First-principles data

* La8Co (Fm-3m, #225): r2SCAN meta-GGA maximum local moment m_max 1.06 Bohr magnetons, spontaneous magnetization 0.10 T, abs(P(EF)) 21 %, energy by which FM order is favored over the best competing order 215 meV per magnetic atom
* Mn3FeGe2 (Ibam, #72): r2SCAN meta-GGA maximum local moment m_max 3.72 Bohr magnetons, spontaneous magnetization 0.00 T, abs(P(EF)) 0.00 %, energy by which FM order is favored over the best competing order -18 meV per magnetic atom
* ZrTi2Sb (Cmcm): r2SCAN meta-GGA maximum local moment m_max 0.71 Bohr magnetons, spontaneous magnetization 0.00 T, abs(P(EF)) 0.00 %, energy by which FM order is favored over the best competing order -28 meV per magnetic atom
* Tm2Co2Al (Immm, #71): r2SCAN meta-GGA (remark: 4f moments left out) maximum local moment m_max 1.07 Bohr magnetons, spontaneous magnetization 0.00 T, abs(P(EF)) 0.00 %, energy by which FM order is favored over the best competing order -15 meV per magnetic atom